Simulation summary

When the reaction Hf(MeCp)2Me(OMe) → Hf(MeCp)2(OMe)* + Me* (Hf(MeCp)2Me(OMe) = methoxo(methyl)bis(methylcyclopentadienyl)hafnium) on bare amorphous HfO2 (1.19 nm² cell, gas at 10 Pa) is calculated with transition-state theory on HSE06-D3(BJ)//r2SCAN+rVV10 (remark: r2SCAN+rVV10 missed its lab check on sticking probabilities; crowded by its periodic images; no saddle was found; one patch of a glass that a learned potential made; the adsorbed molecule has a nearly broken bond; the product can fall back, so it assumes a further step that takes 1 s), the log10 of the net rate per site in s⁻¹ at 150 °C, ignoring competing reactions is 4.1, the log10 of the net rate per site in s⁻¹ at 250 °C, ignoring competing reactions is 4.1, the log10 of the net rate per site in s⁻¹ at 350 °C, ignoring competing reactions is 4.0 and the log10 of the net rate per site in s⁻¹ at 450 °C, ignoring competing reactions is 3.9. We ran transition-state theory on rev-vdW-DF2//r2SCAN+rVV10 on the reaction HfCl4 → HfCl3* + Cl* at a full inhibitor layer of CF3C2H4SH (bound by CF3C2H4SH → C3H4SF3* + ½ H2; 5.7 per nm²), less one molecule per cell, on bare Ru(0001) (1.57 nm² cell, gas at 10 Pa) (remark: not checked against measurements; from a constrained structure, not a true saddle; the inhibitors move aside, over an unknown barrier; the product can fall back, so it assumes a further step that takes 1 s; the reference layer relaxed to a lower form; the top may be a constrained point on the way into the layer; with estimated vibrations) and found that its log10 of the net rate per site in s⁻¹ at 150 °C, ignoring competing reactions is -11.7, its log10 of the net rate per site in s⁻¹ at 250 °C, ignoring competing reactions is -10.4 and its log10 of the net rate per site in s⁻¹ at 350 °C, ignoring competing reactions is -10.8. We ran transition-state theory on r2SCAN+rVV10 on the reaction C11H19O2* + H2O → Hthd + OH* at a full inhibitor layer of 2,2,6,6-tetramethyl-3,5-heptanedione (enol) (bound by Hthd + NH2* → C11H19O2* + NH3; 1.7 per nm²) on amorphous Si3N4 with 4.3×10¹⁴ cm⁻² NH2 and 4.3×10¹⁴ cm⁻² NH (in-plane cell area 1.16 nm², pressure of the gas 10 Pa) (remark: this method missed its lab check on layers' densities and losses; crowded by its periodic images; its edge-sharing tetrahedra may be unusually reactive; one patch of a glass that a learned potential made; the slab has a lower form) and found that its activation energy for reaction out of the adsorbed state from the Arrhenius equation at 250 °C is 0.80 eV, its log10 of the attempt frequency for reaction from the adsorbed state in s⁻¹ at 250 °C is 10.8 and its log10(k/s⁻¹) from the adsorbed state at 250 °C is 3.1. When the reaction Mo(CO)6 → Mo(CO)5* + CO* at a full inhibitor layer of hexafluoroacetylacetone (enol) (bound by Hhfac → C5HO2F6* + ½ H2; 2.6 per nm²), less one molecule per cell, on Mo (110), bare (in-plane cell area 1.54 nm², pressure of the gas 10 Pa) is calculated with transition-state theory on optB88-vdW//r2SCAN+rVV10 (remark: not checked against measurements; from a constrained structure, not a true saddle; the top may be a constrained point on the way into the layer; with estimated vibrations), the log10 of the net rate per site in s⁻¹ at 250 °C, ignoring competing reactions is 2.5 and the log10 of the net rate per site in s⁻¹ at 350 °C, ignoring competing reactions is 1.6. We ran rev-vdW-DF2//r2SCAN+rVV10 on the reaction MoCl5 → MoCl4* + Cl* at a full inhibitor layer of benzaldehyde (bound by benzaldehyde → benzaldehyde*; 2.2 per nm²), less one molecule per cell, on clean TiN(100) (surface cell area 1.78 nm²) (remark: not checked against measurements; an unconfirmed saddle; its electronic state is in doubt; other bonds change too; the inhibitors move aside, over an unknown barrier) and found that its ΔE_TS (vs. separated reactants) is -4.26 eV, its energy barrier with respect to the adsorbed state is 0.74 eV and its increase in TS energy caused by the inhibitor, relative to the uninhibited surface, each at its best site is 0.57 eV. We ran transition-state theory on HSE06-D3(BJ)//r2SCAN+rVV10 on HfCl4 adsorbed on a full inhibitor layer of 3-hexyne (bound by hexyne + H* → C6H11*; 2.8 per nm²) on wurtzite CoO(0001) with 5.7 bridging OH per nm² (a model of cobalt's native oxide) (1.40 nm² cell, gas at 10 Pa) (remark: not checked against measurements; with estimated vibrations) and found that its log10(equilibrium coverage) of the molecularly adsorbed species at 250 °C, as a fraction of sites and with reactions neglected is -9.2. When the reaction Ge-H* + B2H6 → Ge-B2H5* + H2 on Ge(100)-(2×1), with one H on each dimer atom (1.28 nm² cell) is calculated with rev-vdW-DF2//r2SCAN+rVV10 (remark: r2SCAN+rVV10 missed its lab check on barriers; a higher saddle may lie on the way; other bonds change too; the saddle may be that of another motion), the energy barrier with respect to the adsorbed state is 1.26 eV and the ΔE_TS (vs. separated reactants) is 1.06 eV. When the reaction MoO2Cl2 → MoOCl2* + O* at a full inhibitor layer of aniline (bound by aniline → C6H6N* + ½ H2; 3.9 per nm²) on pristine cubic TaN(100), distorted (surface cell area 1.54 nm²) is calculated with optB88-vdW//r2SCAN+rVV10 (remark: not checked against measurements; from a constrained structure, not a true saddle; its electronic state is in doubt; other bonds change too; the adsorbed precursor is ionized, so this holds only at about one per cell; the ideal slab's distortion is peculiar to this cell), the energy barrier with respect to the adsorbed state is 0.49 eV. We ran rev-vdW-DF2//r2SCAN+rVV10 on the reaction [C6H6O3P]* + Ru(tmm)(CO)3 → [C6H6O3P]Ru(tmm)(CO)2* + CO (Ru(tmm)(CO)3 = tricarbonyl(trimethylenemethane)ruthenium) at a full inhibitor layer of phenylphosphonic acid (bound by PhPO3H2 + OH* → PC6H6O3* + H2O; 3.4 per nm²), less one molecule per cell, on amorphous SiO2 surface with an OH density of 4.1 nm⁻² (surface cell area 1.45 nm²) (remark: not checked against measurements; one patch of a glass that a learned potential made; the slab has a lower form) and found that its reaction energy from the separated reactants to the adsorbed products is 0.54 eV and its overall reaction energy, separated reactants to separated products is 0.68 eV. When the reaction Hf(NMe2)4 → Hf(NMe2)3* + NMe2* (Hf(NMe2)4 = tetrakis(dimethylamido)hafnium) at a full inhibitor layer of butanethiol (bound by BuSH → C4H9S* + ½ H2; 6.1 per nm²) on W (110), bare (surface cell area 1.48 nm²) is calculated with r2SCAN+rVV10 (remark: not checked against measurements; from a constrained structure, not a true saddle), the ΔE_TS (vs. separated reactants) is 8.33 eV, the energy barrier with respect to the adsorbed state is 8.82 eV and the increase in TS energy caused by the inhibitor, relative to the uninhibited surface, each at its best site is 11.91 eV. We ran r2SCAN+rVV10 on the reaction MoH(C5H5)2* + H2 → MoH2(C5H5)* + CpH on Cu2O(100) with 5.6 bridging OH per nm² (a model of copper's native oxide), carrying the product of MoCp2H2 → MoH(C5H5)2* + H* (1.43 nm² cell) and found that its length of the Mo-H bond created by the reaction, measured in the product is 1.69 Å. When the reaction HfCl4 → HfCl3* + Cl* at a full inhibitor layer of (dimethylamino)trimethylsilane (bound by SiMe3(NMe2) → SiC5H14N* + ½ H2; 2.0 per nm²), less one molecule per cell, on Rh (111), bare (surface cell area 0.99 nm²) is calculated with rev-vdW-DF2//r2SCAN+rVV10 (remark: not checked against measurements; its electronic state is in doubt; r2SCAN+rVV10's magnetism here may be an artefact), the ΔE_TS (vs. separated reactants) is -1.77 eV, the energy barrier with respect to the adsorbed state is 0.27 eV, the increase in TS energy caused by the inhibitor, relative to the uninhibited surface, each at its best site is 0.17 eV and the reaction energy from the separated reactants to the adsorbed products is -2.37 eV. We ran HSE06-D3(BJ)//r2SCAN+rVV10 on MoO2Cl2 adsorbed on a full inhibitor layer of butanethiol (bound by BuSH + OH* → C4H9S* + H2O; 3.0 per nm²) on hydroxylated monoclinic ZrO2(-111), with 4.5 bridging OH per nm² (1.33 nm² cell) (remark: not checked against measurements) and found that its adsorption energy for molecular (undissociated) adsorption, negative if favourable is -2.33 eV. We ran optB88-vdW//r2SCAN+rVV10 on the reaction Ru(chd)(CO)3 → C9H7O3Ru* + H* (by C-H scission; Ru(chd)(CO)3 = tricarbonyl(1,3-cyclohexadiene)ruthenium) on amorphous WO3 with 4.1 OH per nm² (a model of tungsten's native oxide) (1.46 nm² cell) (remark: not checked against measurements; one patch of a glass that a learned potential made; the product isn't quite the equation's) and found that its reaction energy from the separated reactants to the adsorbed products is 0.34 eV. When the reaction Ru(C5H5)(CO)2* + H2 → RuH(C5H5)(CO)2* + H* (with that H on an atom that held the fragment) on amorphous TiO2 (4.1 OH/nm²) after O-H* + RuCpEt(CO)2 → O-Ru(C5H5)(CO)2* + C2H6 (in-plane cell area 1.46 nm², pressure of the gas 10 Pa) is calculated with transition-state theory on optB88-vdW//r2SCAN+rVV10 (remark: not checked against measurements; a product has no bond to the surface, and might desorb; one patch of a glass that a learned potential made; other bonds change too), the common logarithm of the rate coefficient for the reverse process (per second) at 250 °C is -1.3. We ran r2SCAN+rVV10 on bis(ethylcyclopentadienyl)ruthenium adsorbed on a full inhibitor layer of aniline (bound by aniline → aniline*; 1.3 per nm²), less one molecule per cell, on Ir (111), bare (surface cell area 1.59 nm²) (remark: not checked against measurements) and found that its adsorption energy for molecular (undissociated) adsorption, negative if favourable is -1.35 eV. When the reaction Si-H* + MoCl5 → Si-Cl* + MoHCl4 on Si0.5Ge0.5(100)-(2×1) slab with one H adsorbed on each atom of the surface dimers (in-plane cell area 1.22 nm², pressure of the gas 10 Pa) is calculated with transition-state theory on HSE06-D3(BJ)//r2SCAN+rVV10 (remark: r2SCAN+rVV10 missed its lab check on sticking probabilities; one random arrangement of the alloy; the saddle may be that of another motion; with estimated vibrations), the log10(k/s⁻¹) from the adsorbed state at 250 °C is 6.3. We ran transition-state theory on ωB97M-V//r2SCAN+rVV10 on the reaction O-[C3H9Si]* + HfCl4 → O-HfCl3* + [C3H9Si]Cl at a full inhibitor layer of (dimethylamino)trimethylsilane (bound by SiMe3(NMe2) + H* → SiC3H9* + C2H7N; 3.4 per nm²) on Si(100)-(2×1), with one OH and one H on each dimer, and every OH on the same side of the row (1.18 nm² cell, gas at 10 Pa) (remark: not checked against measurements; from a constrained structure, not a true saddle; with estimated vibrations) and found that its activation energy for reaction out of the adsorbed state from the Arrhenius equation at 250 °C is 3.01 eV, its log10(k/s⁻¹) from the adsorbed state at 250 °C is -17.5 and its log10 of the reaction probability at 250 °C is -31.7. We ran transition-state theory on rev-vdW-DF2//r2SCAN+rVV10 on the reaction Ru(EtCp)* + H2 → RuH(EtCp)* + H* (with that H on an atom that held the fragment) on amorphous MoO3 with 4.1 OH per nm² (a model of molybdenum's native oxide), carrying the product of O-H* + Ru(EtCp)(NC4H4) → O-Ru(EtCp)* + pyrrole (in-plane cell area 1.46 nm², pressure of the gas 10 Pa) (remark: not checked against measurements; from a constrained structure, not a true saddle; one patch of a glass that a learned potential made; the precursor's own reaction is doubtful; with estimated vibrations) and found that its activation energy for reaction out of the adsorbed state from the Arrhenius equation at 250 °C is 0.80 eV, its log10(k/s⁻¹) from the adsorbed state at 250 °C is 3.3, its common logarithm of the rate coefficient for the reverse process (per second) at 250 °C is 7.0 and its log10 of forward reaction events per site per second at 250 °C, disregarding the reverse reaction is -4.1. When the reaction C4H12NSi* + H2 → C4H13NSi + H* at a full inhibitor layer of bis(dimethylamino)dimethylsilane (bound by SiMe2(NMe2)2 + H* → SiC4H12N* + C2H7N; 1.9 per nm²) on disordered RuO2 layer on Ru(0001), with 3.8 OH per nm² (a model of ruthenium's native oxide) (1.57 nm² cell) is calculated with rev-vdW-DF2//r2SCAN+rVV10 (remark: r2SCAN+rVV10 missed its lab check on layers' densities and losses; its electronic state is in doubt; one patch of a glass that a learned potential made; the reference surface relaxed to a lower form), the energy barrier with respect to the adsorbed state is 2.02 eV, the ΔE_TS (vs. separated reactants) is 1.97 eV, the reaction energy from the separated reactants to the adsorbed products is 0.51 eV, the overall reaction energy, separated reactants to separated products is 2.29 eV, the E(separated products) − E(separated reactants), with the surface annealed is 1.96 eV and the desorption energy of the gaseous by-product is 1.79 eV. We ran transition-state theory on rev-vdW-DF2//r2SCAN+rVV10 on bis(ethylcyclopentadienyl)ruthenium adsorbed on a full inhibitor layer of (dimethylamino)trimethylsilane (bound by SiMe3(NMe2) → SiC5H14N* + ½ H2; 1.9 per nm²), less one molecule per cell, on Cu (110), bare (in-plane cell area 1.08 nm², pressure of the gas 10 Pa) (remark: not checked against measurements; with estimated vibrations) and found that its log10(equilibrium coverage) of the molecularly adsorbed species at 250 °C, as a fraction of sites and with reactions neglected is -2.4. We ran r2SCAN+rVV10 on tetrakis(dimethylamido)hafnium adsorbed on a full inhibitor layer of butanethiol (bound by BuSH + OH* → C4H9S* + H2O; 5.5 per nm²) on hydroxyl-covered wurtzite ZnO(0001) (bridging OH coverage 5.6 nm⁻²) (surface cell area 1.44 nm²) (remark: not checked against measurements; the polar slab has an unscreened field) and found that its adsorption energy for molecular (undissociated) adsorption, negative if favourable is -0.56 eV. When MoCl5 adsorbed on a full inhibitor layer of butylphosphonic acid (bound by BuPO3H2 → PC4H10O3* + ½ H2; 4.8 per nm²) on Pt (111), bare (in-plane cell area 1.67 nm², pressure of the gas 10 Pa) is calculated with transition-state theory on optB88-vdW//r2SCAN+rVV10 (remark: not checked against measurements; with estimated vibrations), the log10(equilibrium coverage) of the molecularly adsorbed species at 400 °C, as a fraction of sites and with reactions neglected is -6.8. When the reaction Hf(NMe2)4 → C8H23HfN4* + H* (by C-H scission; Hf(NMe2)4 = tetrakis(dimethylamido)hafnium) at a full inhibitor layer of aniline (bound by aniline → C6H6N* + ½ H2; 3.4 per nm²) on clean WC(0001) (W-terminated) (in-plane cell area 0.88 nm², pressure of the gas 10 Pa) is calculated with transition-state theory on optB88-vdW//r2SCAN+rVV10 (remark: not checked against measurements; crowded by its periodic images; from a constrained structure, not a true saddle; the final products' energy is unknown; the layer has a lower form; with estimated vibrations), the log10 of the net rate per site in s⁻¹ at 150 °C, ignoring competing reactions is -17.7, the log10 of the net rate per site in s⁻¹ at 250 °C, ignoring competing reactions is -15.6 and the log10 of the net rate per site in s⁻¹ at 350 °C, ignoring competing reactions is -14.2.